Computed values

Formula & Case & Functional & Mo-H bond length (bond that breaks during the reaction) [angstrom] & Bond order (Mayer) of the Mo–H bond broken on going from reactants to products & H-F bond length (bond that breaks during the reaction) [angstrom] & Bond order (Mayer) of the H–F bond broken on going from reactants to products & Molybdenum–fluorine distance for the bond that the reaction forms [angstrom] & Mayer bond order (MBO) of the Mo–F bond created during the reaction \\
\hline
reactant complex of the gas-phase protolysis MoHCp2F + HF → MoCp2F2 + H2 & singlet state & ωB97X-D3(BJ) & 1.66 & 0.83 & 0.97 & 0.84 & 3.54 & 0.04 \\